According to HSE06, O vacancy with 2 added H atoms near the amorphous Al$_2$O$_3$/amorphous SiO$_2$ interface (1.2 Å deep in a-Al$_2$O$_3$, measured from interface 1) (remark: one site in one model; the passivant doesn't stay bonded at the defect; includes a wider rearrangement of the stack; an unsure charge correction; this method missed its lab check) has a (+4/+2) charge transition level above the a-Al$_2$O$_3$ VBM of 2.47 eV.